Simulation summary

crystal & symmetry & method & result \\
\hline
ordered Mg$_{0.75}$Zn$_{0.25}$O & Imm2 & r2SCAN & volume 11.1 Å³/atom \\
Sr$_{4}$Ag$_{4}$TeS$_{3}$Br$_{4}$ & I4mm & BEEF-vdW & hole mass (harmonic mean over directions) 0.738 m_e \\